r²SCAN predicts that a neutral missing gold atom (next to 4 Ag and 8 Au) in Ag₂Au₃ (I4/mmm) (25-atom cell) has a density of states within about 0.4 eV of the Fermi level of 0.246 states/eV per atom.

r²SCAN predicts that U2OsAl3 (P63/mmc) has a density of states within about 0.4 eV of the Fermi level of 0.767 states/eV per atom, a spin polarisation near the Fermi level of 57.22 % and a largest spin moment on one atom of 2.560 μB.